formula  case  method  remark  result
BP:S (F-43m, [S] = 1.3×10²¹ cm⁻³, 3.12% of the P sublattice)  neutral dopants on a regular lattice, r2SCAN cell of the dopant-free crystal  r2SCAN  the same calculation in HSE06 missed its lab check  SOC-induced change in the optical effective mass (undoped host, rigid-band approximation, same electron concentration) 0.0 %
amorphous mixed oxide of indium, gallium and zinc in the atomic proportions 1:4:1  O atom (neighbours Ga at 1.87 Å (which has 4 O), Ga at 1.90 Å (5 O), Zn at 2.00 Å (4 O)), non-defective cell, melt-quench realization 4, spectrum broadened by 1 eV, photon energies calibrated using the experimental ZnO peak  r2SCAN with a full core hole  not checked against measurements; a learned potential made the glass  peak absorption cross section at the oxygen K edge (1st peak out of 3) 1.15 Mb; σ_peak (O K-edge, 2nd of 3 peaks) 1.03 Mb; oxygen K-edge X-ray absorption cross section at peak 3 of 3 0.38 Mb
(OH + H)/Ge(100)-(2×1) (one pair per dimer, all OH on one side of the row)  Si atom (in C4H13N2Si; bonded to H and 2 N, and to O of the surface) of the adsorbed product of the step O-H* + SiH(NMe2)3 → O-SiH(NMe2)2* + HNMe2, adsorbed at an areal density of 0.78/nm²  r2SCAN ΔSCF on r2SCAN+rVV10 geometries  not checked against measurements; the product may have lower forms  ΔEB(Si 2p3/2) vs. gas-phase SiH(NMe2)3 Si bonded to H and 3 N -0.42 eV; initial-state part of the Si 2p3/2 shift (relative to Si bonded to H and 3 N in gaseous SiH(NMe2)3) 0.92 eV; final-state (screening) part of the Si 2p3/2 shift (relative to Si bonded to H and 3 N in gaseous SiH(NMe2)3) -1.34 eV
P substituting for Mo at the coincidence interface of tetragonal MoSi2(110) with two sheets of graphene  one solute atom per 0.71 nm², matched at 4:13 surface cells, rotated by 13.9°, graphene strained by 2.1% and 1.8%  rev-vdW-DF2  not checked against measurements; an idealized interface, with no sites tried inside the graphene  segregation energy at the most stable site, relative to a substitutional site in bulk MoSi₂ (negative = favorable segregation) -4.00 eV